DFT results

| Formula | Space group | Case | Theory | Remark | eQV_zz/h at the ⁵³Cr nucleus [MHz] |
|---|---|---|---|---|---|
| wurtzite zinc monoxide | #186 | Cr_Zn, charge +1, spin 3/2, about Cs symmetry, nucleus: Cr with 4 O at 1.88 to 1.92 Å, part of the defect and with the most spin | r2SCAN on HSE06 geometries | not checked against measurements | -22.7 |
| wurtzite aluminium nitride | #186 | Cr_Al, charge +2, spin 1/2, about Cs symmetry, nucleus: Cr with 4 N at 1.79 to 1.81 Å, part of the defect and with the most spin | r2SCAN on HSE06 geometries | not checked against measurements | -27.8 |